Simulation summary

Within r2SCAN meta-GGA, Ac2BiPo (space group P4/mmm) is found to have a formation enthalpy of -1.40 eV per atom.